First-principles data

r2SCAN run on Mg6Si2NF [Fm-3m], -0.8% (111) biaxial strain finished: volume per atom = 15 Å3/atom
r2SCAN-L run on Sb2InSn [P4/mmm], -2% biaxial strain in the (001) plane finished: volume per atom = 28 Å3/atom